Within DD-PBE0 on HSE06 geometries, an oxygen vacancy defect next to aluminum-site carbon in α-alumina (charge 0, spin 1/2, about C1 symmetry, nucleus: Al with 6 O at 1.81 to 2.03 Å, 2.4 Å from the atom with the most spin) (remark: this charge is never the stable one; the isotropic part lacks core polarization) is found to have an isotropic ²⁷Al hyperfine coupling a of 18.1 MHz and an axial ²⁷Al hyperfine coupling b (A∥ = a + 2b) of 1.19 MHz. Within r2SCAN on HSE06 geometries, antisite aluminum on the nitrogen sublattice in aluminum nitride (charge +3, spin 1/2, about C1 symmetry, nucleus: Al with 3 N at 1.83 to 1.87 Å and 1 Al at 2.54 Å, 2.54 Å from the atom with the most spin) (remark: this charge is never the stable one; the isotropic part lacks core polarization) is found to have an isotropic ²⁷Al hyperfine coupling a of 105 MHz and an axial ²⁷Al hyperfine coupling b (A∥ = a + 2b) of 11.7 MHz.